Calculated properties

Within SCAN, Ti2FeRuAl4 [P-4m2, tetragonal] (remark: doubtful: it includes the strain energy of another functional's geometry) is found to have an excess enthalpy over a mechanical mixture of F-43m TiRuAl2 and F-43m TiFeAl2 of 1.140 meV/atom.